Simulation summary

Compound & Space group & System & Method & Density of states within about 0.2 eV of the Fermi energy [states/eV per atom] \\
\hline
AgZn5 & Cmmm & -2.4% biaxial strain in the (001) plane & vdW-DF-cx & 0.295 \\